DFT results

crystal  symmetry  functional  result
Sr₅Ag₂In  I4/mcm, #140  DFT (r2SCAN)  Sr 4d projected DOS at the Fermi level (states/eV per Sr atom) 0.58; Ag 4d projected DOS at the Fermi level (states/eV per Ag atom) 0.022; In 5s projected DOS at the Fermi level (states/eV per In atom) 0.018; In 5p projected DOS at the Fermi level (states/eV per In atom) 0.92
La₂TiN₃  C2/c, #15  DFT (r2SCAN)  La 5d projected DOS at the Fermi level (states/eV per La atom) 0.58; La 4f projected DOS at the Fermi level (states/eV per La atom) 0.079; Ti 3d projected DOS at the Fermi level (states/eV per Ti atom) 0.54; N 2p projected DOS at the Fermi level (states/eV per N atom) 0.065
Ti5Sn3O  P63/mcm  DFT (r2SCAN)  Ti 3d projected DOS at the Fermi level (states/eV per Ti atom) 1.00; Sn 5s projected DOS at the Fermi level (states/eV per Sn atom) 0.005; Sn 5p projected DOS at the Fermi level (states/eV per Sn atom) 0.067; O 2p projected DOS at the Fermi level (states/eV per O atom) 0.096
ordered Zr₂.₅Ti₂.₅Sn₃  Amm2, #38  DFT (r2SCAN)  Zr 4d projected DOS at the Fermi level (states/eV per Zr atom) 0.63; Ti 3d projected DOS at the Fermi level (states/eV per Ti atom) 1.09; Sn 5s projected DOS at the Fermi level (states/eV per Sn atom) 0.004; Sn 5p projected DOS at the Fermi level (states/eV per Sn atom) 0.066
LaY4S5  Immm  DFT (r2SCAN)  La 5d projected DOS at the Fermi level (states/eV per La atom) 0.73; La 4f projected DOS at the Fermi level (states/eV per La atom) 0.22; Y 4d projected DOS at the Fermi level (states/eV per Y atom) 0.77; S 3p projected DOS at the Fermi level (states/eV per S atom) 0.075
ordered Mg₂.₅Zn₀.₅Sn₂  P4/mmm, #123  DFT (r2SCAN)  Zn 3d projected DOS at the Fermi level (states/eV per Zn atom) 0.006; Sn 5s projected DOS at the Fermi level (states/eV per Sn atom) 0.065; Sn 5p projected DOS at the Fermi level (states/eV per Sn atom) 0.53
Sc₂Co₄Ga₃  C2/m, #12  DFT (r2SCAN)  Sc 3d projected DOS at the Fermi level (states/eV per Sc atom) 0.26; Co 3d projected DOS at the Fermi level (states/eV per Co atom) 0.32; Ga 4s projected DOS at the Fermi level (states/eV per Ga atom) 0.019; Ga 4p projected DOS at the Fermi level (states/eV per Ga atom) 0.17
chromium(III) telluride (Cr₂Te₃)  P3̄1c, #163  DFT (r2SCAN)  Cr 3d projected DOS at the Fermi level (states/eV per Cr atom) 0.24; Te 5s projected DOS at the Fermi level (states/eV per Te atom) 0.018; Te 5p projected DOS at the Fermi level (states/eV per Te atom) 0.19